| Formula | System | Method | Remark | Fermi level above the amorphous Si<sub>2</sub>N<sub>2</sub>O VBM at which charge states +1 and -1 have equal formation energy [eV] | Thermodynamic transition level (+1/-1), energy below the conduction band minimum of amorphous Si<sub>2</sub>N<sub>2</sub>O [eV] |
|---|---|---|---|---|---|
| an N vacancy near the interface of Si2N2O on Si(001) | 0.4 Å into the Si from interface 2, at a site bonded to 3 Si | HSE06 hybrid DFT | one site in one model; one charge is only metastable; this method missed its lab check | 3.02 | 1.99 |